DFT results

compound, case, method, remark, transition-state energy (relative to the separated reactants) [eV], activation barrier (from the adsorbed state) [eV], "shift of the transition-state energy by the inhibitor (inhibited less uninhibited surface, each at its best site) [eV]", reaction energy (from the separated reactants to the adsorbed products) [eV], reaction energy (from the separated reactants to the separated products) [eV]
OH-terminated amorphous SiO2 (4.1 OH nm⁻²), "reaction O-H* + HfCpCl3 → O-HfCl3* + CpH (HfCpCl3 = trichloro(cyclopentadienyl)hafnium) at a full inhibitor layer of bis(dimethylamino)dimethylsilane (bound by SiMe2(NMe2)2 + H* → SiC4H12N* + C2H7N; 2.1 per nm²), less one molecule per cell,, cell footprint 1.45 nm²", optB88-vdW//r2SCAN+rVV10, not checked against measurements; one patch of a glass that a learned potential made; the reference layer relaxed to a lower form; the slab has a lower form, 0.55, 1.49, 0.63, -0.20, -0.20